DFT results

strontium silver arsenide (SrAg₃As₂) (space group C2/m, no. 12) by r2SCAN+rVV10 => elongation of the equilibrium shape 1.05, flatness of the equilibrium shape 1.13, share of the equilibrium shape on its main form of face 17 %, mean surface energy of the equilibrium shape 0.818 J/m², formation energy of a 5 nm particle -0.310 eV per atom, sphericity of the equilibrium shape 0.94